Calculated properties

[r²SCAN] 4H-SiC (P63mc), B_{Si}–Cl_{C} complex: E_rel (lowest found at r = 3.61 Å, q = +2, zero at the nearest pair) = 1.91 eV
[r²SCAN] monoclinic HfO2, Mg_{Hf}–Mg_{Hf} complex (remark: Mg_Hf–Mg_Hf(-4) may not be converged): E_rel (lowest found at r = 4.54 Å, q = -4, zero at the nearest pair) = -0.17 eV
[r²SCAN] gallium nitride (GaN), C_{N}–S_{N} complex: E_rel (lowest found at r = 4.5 Å, q = 0, zero at the nearest pair) = 0.11 eV
[r²SCAN] c-BN, C_{N}–Mg_{B} complex: E_rel (lowest found at r = 2.99 Å, q = -2, zero at the nearest pair) = -1.81 eV
[r²SCAN] monoclinic ZrO2, N_{O}–N_{O} complex: E_rel (lowest found at r = 3.66 Å, q = -2, zero at the nearest pair) = -0.02 eV, E_rel (lowest found at r = 3.88 Å, q = -2, zero at the nearest pair) = -0.05 eV
[r²SCAN] β-Ga2O3, Be_{Ga}–N_{O} complex: E_rel (lowest found at r = 3.4 Å, q = -2, zero at the nearest pair) = -0.62 eV, E_rel (lowest found at r = 3.57 Å, q = -2, zero at the nearest pair) = -0.61 eV, E_rel (lowest found at r = 4.23 Å, q = -2, zero at the nearest pair) = -0.62 eV, E_rel (lowest found at r = 4.34 Å, q = -2, zero at the nearest pair) = -0.67 eV, E_rel (lowest found at r = 4.41 Å, q = -2, zero at the nearest pair) = -0.74 eV
[r²SCAN] diamond cubic Si (Fd-3m), Al on Si's site next to Sn on Si's site: E_rel (lowest found at r = 3.85 Å, q = -1, zero at the nearest pair) = -0.06 eV, E_rel (lowest found at r = 4.52 Å, q = -1, zero at the nearest pair) = -0.10 eV, E_rel (lowest found at r = 5.45 Å, q = -1, zero at the nearest pair) = -0.08 eV
[r²SCAN] rhombohedral perovskite AlLaO3, Hf_{Al}–Si_{Al} complex: E_rel (lowest found at r = 5.36 Å, q = +2, zero at the nearest pair) = 0.06 eV, E_rel (lowest found at r = 5.37 Å, q = +2, zero at the nearest pair) = 0.07 eV